Crystal  Case  Theory  Remark  Result
O2 adsorbed on an α-cristobalite SiO2(101) slab carrying 4.9 Cl per nm²  coverage 0.61 per nm², intact  RPBE-D3//r2SCAN+rVV10  not checked against measurements  adsorption energy (negative if bound) -0.07 eV
amorphous InGaZnO_x (In/Ga/Zn molar ratio 1/3/6)  Zn atom (bonded to 4 O; 3.85 Å from the defect) at an O vacancy holding two H (charge +2; as one H on metal and a hydroxyl; the missing O was bonded to 2 Ga and 1 Zn; nearest metals Ga at 1.8 Å, Ga at 1.9 Å, Zn at 2.6 Å, Zn at 3.2 Å and Ga at 3.4 Å)  r²SCAN  such values missed their lab check; a learned potential made the glass  quadrupole coupling C_Q of ⁶⁷Zn 15.9 MHz; field-gradient asymmetry η 0.60